DFT results

At the r²SCAN level, Y₂NiGa [P4/mmm, #123] shows an interband contribution to ε2 at 3 eV of 14 and an interband contribution to ε2 at 5 eV of 6.8. At the r²SCAN level, BaCu₂GaSn [P4/nmm, #129] shows an interband contribution to ε2 at 0.5 eV of 44, an interband contribution to ε2 at 0.75 eV of 48, an interband contribution to ε2 at 1 eV of 34, an interband contribution to ε2 at 1.25 eV of 33, an interband contribution to ε2 at 1.5 eV of 29 and an interband contribution to ε2 at 2 eV of 15. According to r²SCAN, Ti₄CuZnC₂ [P-6m2, #187] has an interband contribution to ε2 at 0.5 eV of 74, an interband contribution to ε2 at 0.75 eV of 63, an interband contribution to ε2 at 1 eV of 35, an interband contribution to ε2 at 1.25 eV of 24, an interband contribution to ε2 at 1.5 eV of 14 and an interband contribution to ε2 at 2 eV of 11. At the r²SCAN level, Y₆PtSe₃S₂ [C2/m, #12] shows an interband contribution to ε2 at 0.5 eV of 61, an interband contribution to ε2 at 0.75 eV of 35, an interband contribution to ε2 at 1 eV of 27, an interband contribution to ε2 at 1.25 eV of 16, an interband contribution to ε2 at 1.5 eV of 9.0 and an interband contribution to ε2 at 2 eV of 6.4. At the r²SCAN level, Ca2MgRu2 [Immm] shows an interband contribution to ε2 at 3 eV of 15 and an interband contribution to ε2 at 5 eV of 4.2. At the r²SCAN level, BaIn₃Sn₂ [C2/m, #12] shows an interband contribution to ε2 at 3 eV of 16 and an interband contribution to ε2 at 5 eV of 4.3. At the r²SCAN+rVV10 level, vanadium disulfide (VS₂) [P6₃mc, #186] shows an interband contribution to ε2 at 0.5 eV of 29, an interband contribution to ε2 at 0.75 eV of 24, an interband contribution to ε2 at 1 eV of 28, an interband contribution to ε2 at 1.25 eV of 20, an interband contribution to ε2 at 1.5 eV of 10 and an interband contribution to ε2 at 2 eV of 16. At the r²SCAN level, Mg₅PtAu₂ [Pbam, #55] shows an interband contribution to ε2 at 0.5 eV of 97, an interband contribution to ε2 at 0.75 eV of 79, an interband contribution to ε2 at 1 eV of 50, an interband contribution to ε2 at 1.25 eV of 33, an interband contribution to ε2 at 1.5 eV of 21 and an interband contribution to ε2 at 2 eV of 12. At the r²SCAN level, MnRuIr₂ [I4/mmm, #139] shows an interband contribution to ε2 at 3 eV of 29 and an interband contribution to ε2 at 5 eV of 7.7. At the r²SCAN level, Cd₂OSe [Pnma, #62] shows an interband contribution to ε2 at 3 eV of 2.9 and an interband contribution to ε2 at 5 eV of 5.9. According to r²SCAN, CuAgAl2 [Cmcm] has an interband contribution to ε2 at 3 eV of 13 and an interband contribution to ε2 at 5 eV of 3.5. According to r²SCAN, La3Ga2Sn3 [Cmcm] has an interband contribution to ε2 at 0.5 eV of 36, an interband contribution to ε2 at 0.75 eV of 34, an interband contribution to ε2 at 1 eV of 27, an interband contribution to ε2 at 1.25 eV of 30, an interband contribution to ε2 at 1.5 eV of 26 and an interband contribution to ε2 at 2 eV of 23. According to r²SCAN, filled β-Mn-type Mo₃Pt₂N has an interband contribution to ε2 at 3 eV of 24 and an interband contribution to ε2 at 5 eV of 11. At the r²SCAN level, Dy₂Ni₂In [Cmmm, #65] shows an interband contribution to ε2 at 0.5 eV of 64, an interband contribution to ε2 at 0.75 eV of 47, an interband contribution to ε2 at 1 eV of 28, an interband contribution to ε2 at 1.25 eV of 23, an interband contribution to ε2 at 1.5 eV of 23 and an interband contribution to ε2 at 2 eV of 15. At the r²SCAN level, SrAu₆Sn₂ [P4/mmm, #123] shows an interband contribution to ε2 at 3 eV of 9.1 and an interband contribution to ε2 at 5 eV of 4.7. According to r²SCAN, MnFe₂Ir [P4/mmm, #123] has an interband contribution to ε2 at 0.5 eV of 25, an interband contribution to ε2 at 0.75 eV of 33, an interband contribution to ε2 at 1 eV of 37, an interband contribution to ε2 at 1.25 eV of 36, an interband contribution to ε2 at 1.5 eV of 39 and an interband contribution to ε2 at 2 eV of 49. At the r²SCAN level, Zr6SnSb2 [P-62m] shows an interband contribution to ε2 at 0.5 eV of 42, an interband contribution to ε2 at 0.75 eV of 42, an interband contribution to ε2 at 1 eV of 31, an interband contribution to ε2 at 1.25 eV of 37, an interband contribution to ε2 at 1.5 eV of 40 and an interband contribution to ε2 at 2 eV of 18. According to r²SCAN, NiIr₅S₈ [F-43m, #216] has an interband contribution to ε2 at 3 eV of 17 and an interband contribution to ε2 at 5 eV of 7.0. At the r²SCAN level, RhPt2Ga8 [C2/m] shows an interband contribution to ε2 at 3 eV of 18 and an interband contribution to ε2 at 5 eV of 9.3. At the r²SCAN level, NbPt₅Cu [P4/mmm, #123] shows an interband contribution to ε2 at 0.5 eV of 37, an interband contribution to ε2 at 0.75 eV of 29, an interband contribution to ε2 at 1 eV of 29, an interband contribution to ε2 at 1.25 eV of 30, an interband contribution to ε2 at 1.5 eV of 28 and an interband contribution to ε2 at 2 eV of 31. According to r²SCAN, La₂RhIrP₂O₂ [P-4m2, #115] has an interband contribution to ε2 at 0.5 eV of 8.1, an interband contribution to ε2 at 0.75 eV of 6.0, an interband contribution to ε2 at 1 eV of 5.9, an interband contribution to ε2 at 1.25 eV of 4.5, an interband contribution to ε2 at 1.5 eV of 3.3 and an interband contribution to ε2 at 2 eV of 4.6. At the r²SCAN level, Zr₂Rh₃In₂ [R-3m, #166] shows an interband contribution to ε2 at 3 eV of 14 and an interband contribution to ε2 at 5 eV of 12. According to r²SCAN, NbPt₆Al [P4/mmm, #123] has an interband contribution to ε2 at 0.5 eV of 28, an interband contribution to ε2 at 0.75 eV of 40, an interband contribution to ε2 at 1 eV of 34, an interband contribution to ε2 at 1.25 eV of 33, an interband contribution to ε2 at 1.5 eV of 39 and an interband contribution to ε2 at 2 eV of 33. According to r²SCAN+rVV10, Ba₂Pt [R-3m, #166] has an interband contribution to ε2 at 0.5 eV of 34, an interband contribution to ε2 at 0.75 eV of 21, an interband contribution to ε2 at 1 eV of 16, an interband contribution to ε2 at 1.25 eV of 13, an interband contribution to ε2 at 1.5 eV of 12 and an interband contribution to ε2 at 2 eV of 6.2. At the r²SCAN level, FePd₄Cu₃ [P4/mmm, #123] shows an interband contribution to ε2 at 0.5 eV of 27, an interband contribution to ε2 at 0.75 eV of 40, an interband contribution to ε2 at 1 eV of 47, an interband contribution to ε2 at 1.25 eV of 50, an interband contribution to ε2 at 1.5 eV of 43 and an interband contribution to ε2 at 2 eV of 23. According to r²SCAN, Mn2IrGa [P4/mmm] has an interband contribution to ε2 at 3 eV of 20 and an interband contribution to ε2 at 5 eV of 9.1. At the r²SCAN level, La₂Ni₄Ge₃Si [P-4m2, #115] shows an interband contribution to ε2 at 0.5 eV of 66, an interband contribution to ε2 at 0.75 eV of 37, an interband contribution to ε2 at 1 eV of 26, an interband contribution to ε2 at 1.25 eV of 20, an interband contribution to ε2 at 1.5 eV of 14 and an interband contribution to ε2 at 2 eV of 12. At the r²SCAN level, ScMg₂In [Cmcm, #63] shows an interband contribution to ε2 at 0.5 eV of 35, an interband contribution to ε2 at 0.75 eV of 31, an interband contribution to ε2 at 1 eV of 28, an interband contribution to ε2 at 1.25 eV of 28, an interband contribution to ε2 at 1.5 eV of 32 and an interband contribution to ε2 at 2 eV of 22. According to r²SCAN, Pd₂Ag₄Au₃ [C2/m, #12] has an interband contribution to ε2 at 3 eV of 8.6 and an interband contribution to ε2 at 5 eV of 4.5. According to r²SCAN, Ba₂AgGe₂Si [Fmmm, #69] has an interband contribution to ε2 at 3 eV of 12 and an interband contribution to ε2 at 5 eV of 7.2. According to r²SCAN, Y₃Mg₃Rh₂Ag [P-62m, #189] has an interband contribution to ε2 at 0.5 eV of 89, an interband contribution to ε2 at 0.75 eV of 52, an interband contribution to ε2 at 1 eV of 44, an interband contribution to ε2 at 1.25 eV of 33, an interband contribution to ε2 at 1.5 eV of 21 and an interband contribution to ε2 at 2 eV of 19. According to r²SCAN, Sc6SnAs2Se3 [C2/m] has an interband contribution to ε2 at 3 eV of 8.7 and an interband contribution to ε2 at 5 eV of 8.7.